Simulation summary

## TaNb5As3P3 in Cm
MACE-MPA-0 (machine-learned potential) results
formation energy: -0.8 eV/atom

## NbWS4 in Cm
MACE-MPA-0 (machine-learned potential) results
remark: doubtful: it includes the strain energy of another functional's geometry
formation energy: -0.9 eV/atom

## Sn3Se2Te in Immm
LDA results
remark: doubtful: it includes the strain energy of another functional's geometry
formation energy: -0.4 eV/atom

## CuPt-ordered Ga2PAs
r2SCAN results
remark: doubtful: it includes the strain energy of another functional's geometry
formation energy: -0.5 eV/atom

## α-SnO in P4/nmm, sheet, 1 layer
SevenNet-0 (machine-learned potential) results
remark: doubtful: it includes the strain energy of another functional's geometry
formation energy: -1.3 eV/atom

## B20 AlPt in P213
PBEsol results
formation energy: -1.1 eV/atom
measured: formation enthalpy -47.95 kcal/mol (298 K)

## Ba2Sr2Mg2P3Cl3 in Cm
r2SCAN results
remark: doubtful: it includes the strain energy of another functional's geometry
formation energy: -1.6 eV/atom

## Pt2GeSi in Pmma
PBEsol results
remark: doubtful: it includes the strain energy of another functional's geometry
formation energy: -0.5 eV/atom

## Nb2Cd3Sb4 in P-43m
PBEsol results
formation energy: 0.3 eV/atom

## Na6SbBi in P-6m2
LDA results
remark: doubtful: it includes the strain energy of another functional's geometry
formation energy: -0.4 eV/atom

## TaWCo6 in P-6m2
r2SCAN+rVV10 results
remark: doubtful: it includes the strain energy of another functional's geometry
formation energy: 0.0 eV/atom

## CoNiSi4 in Pmmn
LDA results
remark: doubtful: it includes the strain energy of another functional's geometry
formation energy: -0.6 eV/atom